Formula & Space group & Case & Method & Remark & Result \\
\hline
MnO₆PdS & #163 & - & r²SCAN+U & - & mean atomic volume 10.2 A^3/atom \\
In₃Te₂ & #166 & - & r²SCAN+rVV10 & - & magnetic moment per atom 0.00 μ_B/atom \\
AsSnTe₃ & #160 & - & r²SCAN, from the optical spectrum & - & free-carrier plasma energy 4.26 eV \\
Nb2VC2 & C2/m & - & r²SCAN & - & mean atomic volume 12.2 A^3/atom \\
MgMn(CO3)2 & R-3 & - & Boltzmann equation in r²SCAN+U & without scattering by spins & ratio of maximum to minimum directional lattice thermal conductivity at room temperature from the Boltzmann transport equation with r2SCAN+U 1.19; κ_lat along the lowest-conductivity axis (T = 300 K, BTE, r²SCAN+U) 7.54 W/mK; isotropically averaged lattice contribution to the thermal conductivity at room temperature (DFT+U, r2SCAN functional) 8.51 W/mK \\
LiCuZrTe3 & Pnma & (001) surface & r²SCAN & - & surface energy γ 0.23 J/m2 \\
Al₂O₅V & #58 & - & r²SCAN & - & crystal density 3.34 g/cc; E_hull (compound itself excluded from the hull) 102 meV per atom; atomisation energy per atom 6.20 eV/atom \\
InTe₃Y₄ & #65 & - & r²SCAN+rVV10 & - & shear modulus μ 32 GPa; elastic modulus 82 GPa \\
CrF₆In₃ & #148 & - & r²SCAN & - & crystal density 5.15 g/cc; E_hull (compound itself excluded from the hull) 21 meV per atom; atomisation energy per atom 3.94 eV/atom \\
Cr₃O₂₄S₆Zn & #146 & gap: HSE06, wavelength: 365, period: 100, width: 30, height: 150 & r²SCAN with the gap of HSE06, with independent particles & - & n_film(365 nm) 1.68; film extinction coefficient at 365 nm 0.04 \\
K₂FeO₄ (potassium ferrate(VI)) & #62 & - & r²SCAN+U & the magnetic order is undecided & magnetic moment per atom 0.00 μ_B/atom \\
ordered CdSe₀.₂S₀.₈ & #82 & - & r²SCAN+rVV10 & - & shear modulus μ 16 GPa; elastic modulus 43 GPa \\